Calculated properties

[DFT-r2SCAN] amorphous 3:2:1 indium-gallium-zinc oxide, O atom (bonded to 2 Ga and 2 Zn; 2.93 Å from the defect) at interstitial H (charge -1; as a hydroxyl; nearest metals Ga at 2.3 Å, Zn at 2.5 Å, Ga at 2.6 Å, In at 2.8 Å and In at 2.8 Å) (remark: such values missed their lab check; a learned potential made the glass; metals trap two of the electrons, and in HSE06 such forms are almost never as stable as charge +1; includes a lasting rearrangement of the glass): ¹⁷O NMR quadrupolar coupling parameter C_Q = 2.61 MHz, asymmetry parameter η of the electric field gradient tensor = 0.15